MnNi14Ga [Amm2] by r2SCAN => formation energy -0.07 eV/atom
C26H30Co2N16O6 [P-1] by r2SCAN+rVV10 => formation energy relative to the convex hull 272 meV/atom, atomisation energy per atom 4.79 eV/atom, crystal density 1.69 g/cc
Ni6Pt3Rh [P21/m] by r2SCAN => nearest-neighbour spacing d(Ni–Ni) 2.52 Å, nearest-neighbour Ni–Pt distance 2.53 Å, nearest-neighbour Ni–Rh distance 2.53 Å
N6Sr3W2 [I4/mmm] by r2SCAN => real dielectric function ε1(633 nm) 8.7, optical dielectric constant (imaginary part, 633 nm) 3.6